DFT results

Ba2MgHfSe5 (Cmc2_1) by r²SCAN+rVV10 → calculated energy gap 1.2 eV
K3BS3O12 (Ibca) by HSE06 hybrid DFT → calculated energy gap 7.3 eV